Computed values

At the r2SCAN+rVV10 level, a free-standing (010)-oriented film of polar orthorhombic HfO2 (Pmn21, 2 cation layers thick) (Miller indices referred to a 3.4 × 5.1 × 3.8 Å cell, clean surface) (remark: not checked against measurements; the k-mesh can miss a band edge) shows an ionisation energy I (mean of top and bottom faces) of 8.25 eV, an E_vac − E_CBM averaged over both faces of 3.11 eV and a computed bandgap (counting any surface states) of 5.13 eV.
According to HSE06 on r2SCAN+rVV10 geometries, a polar o-phase (Pca21) Hf0.5Zr0.5O2 (100) film with 8 layers of metal ions and vacuum on both sides (polarization along the c axis, alternating Hf/Zr layers, bare surfaces) (remark: this method missed its lab check; the k-mesh can miss a band edge) has an ionization energy (IE) from the bulk VBM at the face with positive polarization charge of 8.50 eV and a depth of the bulk valence band maximum below the vacuum level of the negative polar face of 8.80 eV.
According to one-shot HSE06 on r2SCAN+rVV10 orbitals and geometries, a polar o-phase (Pca21) ZrO2 (010) film with 6 layers of metal ions and vacuum on both sides (polar axis along c, in-plane lattice parameters relaxed, areas refer to the as-cut cell, clean surfaces) (remark: not checked against measurements; the k-mesh can miss a band edge) has an ionisation energy I (mean of top and bottom faces) of 8.18 eV, an E_vac − E_CBM averaged over both faces of 2.96 eV and a computed bandgap (counting any surface states) of 5.23 eV.